DFT results

According to HSE, KTl2TiCl6 [P-1] has a calculated smallest direct gap of 2.74 eV and a calculated band gap with SOC of 2.55 eV.
According to r²SCAN, BaCuPuS3 [Cmcm] has a calculated smallest direct gap of 0.52 eV and a calculated band gap with SOC of 0.33 eV.
According to HSE, Fe4O5F3 [P1] has a calculated smallest direct gap of 1.81 eV.
At the HSE level, CsCuO [Cmcm] shows a calculated smallest direct gap of 2.22 eV and a calculated band gap with SOC of 2.20 eV.
According to HSE, Tl3LaTb2Te6 [C2/m] (remark: 4f levels left out) has a calculated smallest direct gap of 1.81 eV, a calculated band gap with SOC of 0.97 eV and a calculated Eg^dir (with SOC) of 1.62 eV.
According to HSE, CeIBrF [R3m] has a calculated smallest direct gap of 3.96 eV.
At the r²SCAN+rVV10 level, C2H5N4O3PZn [C2/c] shows a calculated smallest direct gap of 4.86 eV.
At the HSE level, C18H12N2O2Pt [P2_1/c] shows a calculated smallest direct gap of 2.41 eV, a calculated band gap with SOC of 2.23 eV and a calculated Eg^dir (with SOC) of 2.37 eV.
According to HSE, Na2MoO2F4 [P2_1/c] has a calculated smallest direct gap of 5.28 eV and a calculated band gap with SOC of 5.25 eV.
According to HSE, K3TlPa2Se6 [C2/m] has a calculated smallest direct gap of 2.17 eV.
At the HSE level, GdMoN3 [C2/c] shows a calculated smallest direct gap of 3.15 eV.
According to HSE, Rb2MoCl6 [R-3m] has a calculated smallest direct gap of 1.63 eV.